First-principles data

According to r2SCAN, Ba2Co3N2 (Cmce) has an electron density-of-states effective mass of 1.5 mₑ, a N_c at 300 K of 4.7e+19 cm⁻³, an E(next same-spin CB) − E(lowest CB) of 0.05 eV, a m_h of 0.72 mₑ, a hole density-of-states effective mass of 0.93 mₑ and an effective density of states at the valence band edge at 300 K of 2.3e+19 cm⁻³.

According to r2SCAN+rVV10, LiSrAlSb2 (P3m1) has an E_form of -0.8 eV per atom.

At the r2SCAN+U+rVV10 level, Cu2InCl6 (C2/c) shows a normalized first moment of the occupied Cl 3p projected density of states about E_F of -2.88 eV.

According to r2SCAN+U shifted to the HSE06 gap, melilite-type K2CoV2O7 has a long-wavelength index of refraction of 1.85, an electronic part of the relative permittivity (ε_el) of 3.41, a real part of the complex refractive index at 589 nm of 1.91, a long-wavelength refractive-index anisotropy of 0.014, a Δn at 589 nm of 0.038 and an Abbe's number of 18.

At the r2SCAN level, Ca2PdGe (P21/m) shows a calcium 3d density of states at the Fermi energy per eV per calcium atom of 0.14, a palladium 4d density of states at the Fermi energy per eV per palladium atom of 0.13, a germanium 4s density of states at the Fermi energy per eV per germanium atom of 0.006 and a germanium 4p density of states at the Fermi energy per eV per germanium atom of 0.40.

At the r2SCAN level, ZrNi4Rh (F-43m) shows a shear modulus of 104 GPa, a Young modulus of 267 GPa, a Poisson's ratio (μ) of 0.29, a density of 9.42 g/cm^3, a bulk modulus under hydrostatic loading of 209 GPa and an A^U of 0.01.

At the r2SCAN level, LiPaAsN (P4/nmm) shows an avg. Bader vol. (Li) of 3.5 Å³, an avg. Bader vol. (Pa) of 18.1 Å³, an avg. Bader vol. (As) of 33.5 Å³ and an avg. Bader vol. (N) of 11.2 Å³.

At the r2SCAN level, alpha-Na2PtO3 (C2/c) shows a ratio of bulk to shear moduli (K/G) of 1.82, a longitudinal wave velocity of 5.17 km s⁻¹, a transverse sound velocity of 2.91 km s⁻¹, an average acoustic velocity of 3.24 km s⁻¹, a Debye temperature T_D of 431 K and an amorphous limit of the lattice thermal conductivity of 1.2 W/(m·K).

At the r2SCAN+rVV10 shifted to the HSE06 gap level, C13H20ClGaN2O2 (P-1) shows a long-wavelength index of refraction of 1.73, an electronic part of the relative permittivity (ε_el) of 2.99, a real part of the complex refractive index at 589 nm of 1.78, a long-wavelength refractive-index anisotropy of 0.187, a Δn at 589 nm of 0.243 and an Abbe's number of 19.

At the r2SCAN level, BaAu3Sn (I4mm) shows a nearest-neighbour bond length d(Au–Sn) of 2.69 angstrom and a nearest-neighbour bond length d(Ba–Au) of 3.53 angstrom.

According to r2SCAN, TiTaW14 (Cmmm) has an imaginary part of the interband dielectric function at 3 eV of 20 and an imaginary part of the interband dielectric function at 5 eV of 21.

At the r2SCAN+rVV10 level, C26H18N6O12 (P-1) shows an E_form of -0.2 eV per atom.

At the r2SCAN level, MnPt5Bi (P4/mmm) shows a maximum ρλ over the transport axes of 15.5 ×10⁻¹⁶ Ω m² and a current spin polarization of 36 %.

At the HSE06 level, orthorhombic BeSiN2 shows a calculated direct band gap of 6.67 eV and a calculated band gap including spin-orbit coupling of 6.50 eV.

At the r2SCAN level, CaAu2Al4Si (P4/nmm) shows a nearest-neighbour bond length d(Au–Si) of 2.45 angstrom, a nearest-neighbour bond length d(Au–Al) of 2.57 angstrom and a nearest-neighbour bond length d(Ca–Au) of 3.23 angstrom.

According to r2SCAN+rVV10, LaY3Te4 (Cmmm) has an average net Bader charge per La atom of 1.43 e, an average net Bader charge per Y atom of 1.64 e and an average net Bader charge per Te atom of -1.59 e.